Within DFT (r2SCAN), ZrTaCo2Ir2Zn2 [P-4m2] is found to have a shortest Ir–Zn bond length of 2.62 Å, a shortest Ta–Ir bond length of 2.62 Å, a shortest Co–Zn bond length of 2.63 Å, a shortest Ta–Co bond length of 2.63 Å and a shortest Zr–Co bond length of 2.70 Å.
Within hybrid DFT (HSE06), Ra₂NiTe₃O₁₂ [No. 166] is found to have a theoretical minimum direct band gap of 2.82 eV and a bandgap calculated with spin–orbit coupling (SOC) of 2.82 eV.
Within r2SCAN+rVV10, C₁₃H₉NO₄ [No. 2] is found to have a modulus of rigidity of 5.4 GPa, an E of 14.5 GPa, a negative ratio of transverse to axial strain of 0.34, a volumetric mass density of 1.63 g/cm^3, an inverse volume compressibility of 14.4 GPa and an A^U of 15.
Within DFT (r2SCAN), ZrAlGe [No. 63] is found to have a mean Bader charge on zirconium atoms of 1.23 e, a mean Bader charge on aluminum atoms of -0.17 e and a mean Bader charge on germanium atoms of -1.06 e.